Crystal & Symmetry & Case & Method & Remark & Result & lab value \\
\hline
Pb2V3O9 & P-3m1 & - & DFT (r2SCAN) & - & net magnetization 0.00 Bohr magnetons per atom & - \\
Be6SiO8 & I-42m & temperature: 300 & DFT (r2SCAN) & - & maximum directional lattice thermal conductivity at room temperature from the Boltzmann transport equation with r2SCAN 102.96 W/(m K); average LTC at room temperature excluding isotope scattering, from r2SCAN Boltzmann transport calculations 101.81 W/(m K); r2SCAN BTE 4ph share of heat-carrying phonon scattering at room temperature 2.0 %; thermal-conductivity-weighted median phonon mean free path at room temperature from r2SCAN BTE calculations 98.3 nm; a-axis lattice thermal conductivity at room temperature (r2SCAN, phonon BTE) 102.96 W/(m K); lattice thermal conductivity along the b axis at room temperature (BTE, r2SCAN) 102.96 W/(m K) & - \\
Cu$_{2}$In$_{9}$O$_{2}$N$_{6}$ & I$\bar{4}$m2 & - & DFT (r2SCAN) & - & density ρ 6.93 g/cm3; signed distance to the hull of all other phases (positive above) 147 meV/atom; cohesive energy per atom 3.60 eV atom⁻¹; DOS at the Fermi level 0.13 per eV per atom & - \\
WO$_{3}$ & R3 & (10$\bar{1}$1) slab & r²SCAN+U & may be polar & surface formation energy 0.63 J/m^2 & - \\
Hf$_{2}$Ta$_{2}$C$_{3}$Se$_{2}$ & P$\bar{3}$m1 & - & r²SCAN+rVV10 & - & mean atomic volume 15.1 Å3/atom & - \\
InGaTe$_{2}$ & R3m & temperature: 300 & Boltzmann equation in r²SCAN+rVV10 & - & average κ$_{L}$ at room temperature (BTE, r2SCAN) 6.03 W/(m K); lattice thermal conductivity along the least conductive direction at room temperature (BTE, r2SCAN) 1.25 W/(m K); κ$_{L}$ anisotropy (max/min) at room temperature from the r²SCAN phonon BTE 6.76; average phonon linewidth-to-frequency ratio at room temperature from the Boltzmann transport equation with r2SCAN 0.92 %; fractional contribution of intermode tunnelling to κ$_{ph}$ at room temperature from the phonon Boltzmann equation in r2SCAN 0.33 % & - \\
ZnGe$_{3}$Si$_{4}$As$_{2}$ & I$\bar{4}$m2 & - & DFT (r2SCAN) & - & density ρ 4.23 g/cm3; signed distance to the hull of all other phases (positive above) 31 meV/atom; cohesive energy per atom 3.83 eV atom⁻¹ & - \\
ThSiO$_{4}$ & I4$_{1}$/a & gap: HSE06, wavelength: 589, thickness: 500 & an independent-particle absorption spectrum (r²SCAN, shifted to HSE06's gap) & - & theoretical absorption onset relative to the band gap 0.10 eV; optical constant n at 589 nm 1.90; birefringence (λ = 589 nm) 0.017 & ThSiO4 (tetragonal, I41/amd): refractive index 1.8 (single value listed) \\